First-principles data

A Ga atom (bonded to 4 O; 3.78 Å from the defect) at an O vacancy holding one H (charge -1; as H on metal; the missing O was bonded to 1 In and 2 Zn; nearest metals In at 1.7 Å, Zn at 1.8 Å, Zn at 1.9 Å, Zn at 2.5 Å and Zn at 3.2 Å) in low-density amorphous InGaZnO4 (5.24 g/cm³) was studied in LAK on r2SCAN geometries (remark: such values missed their lab check; a learned potential made the glass; metals trap two of the electrons, and in HSE06 such forms are almost never as stable as charge +1), where its C_Q(⁷¹Ga) equals 14.2 MHz.